DFT results

formula; symmetry; case; theory; volume [Å³/atom]
Pd3Zn; No. 221; +0.75% biaxial strain in the (001) plane; WC; 14.3
CoPtSe4; No. 10; -; rVV10; 20.2